Calculated properties

When GaInAsSb [P3m1] is calculated with r²SCAN, the average volume per atom is 29 Å3/atom.
When CrLa2MgO6 [R-3] is calculated with AM05+SOC, the N(E) within ~0.2 eV of EF is 0.534 states/eV per atom, the maximum atom-resolved spin moment is 1.877 Bohr magnetons and the maximum on-site orbital magnetic moment (absolute value) is 0.051 Bohr magnetons.
We ran r²SCAN on GeSnSTe [I-4m2] and found that its formation enthalpy is -0.1 eV atom⁻¹.
When NiCoFe5 [R3m] is calculated with PET-OMat-S (machine-learned potential), the average volume per atom is 11 Å3/atom.
When Hg2GeSiAs4 [Fmm2] is calculated with PBEsol (remark: doubtful: it relaxed to a cell whose proportions differ from the given one's by over 8%), the formation enthalpy is 0.1 eV atom⁻¹.
When Zn2AuCuY4 [Pmm2] is calculated with MACE-MPA-0 (machine-learned potential), the isotropic shear modulus μ (Hill approximation) is 33.17 GPa, the Young's modulus (Voigt–Reuss–Hill average) is 85.17 GPa, the Voigt-Reuss-Hill Poisson ratio ν_VRH is 0.284, the vL (polycrystal) is 4.012 km s⁻¹, the polycrystalline transverse sound velocity is 2.204 km s⁻¹ and the Debye temperature (elastic) is 258.3 K.
When Ni3Hf3Ge2Si [P-62m] is calculated with PBEsol, the formation enthalpy is -0.8 eV atom⁻¹.
We ran PBEsol on Zn4SSe2Te [Pmm2] and found that its lowest q = 0 optical phonon frequency ν_opt (minus sign if imaginary) is 58.17 cm^-1.
We ran MACE-MPA-0 (machine-learned potential) on Sc5PSe4 [I4/m] (ε_[100] = +1.6%, uniaxial) and found that its average volume per atom is 20 Å3/atom.
When Cr2VTa5 [I4/mmm] ((110)-plane biaxial strain: +3%) is calculated with HSE06, the calculated Eg is 0.0 eV.
We ran LDA on AlAg2BaTe4 [I-42m] and found that its N(E) within ~0.2 eV of EF is 0.396 states/eV per atom.
When Bi2NiCu3Au2 [Amm2] is calculated with PBEsol (remark: without LO-TO splitting), the maximum zone-center phonon frequency (no LO-TO splitting) is 209 cm^-1.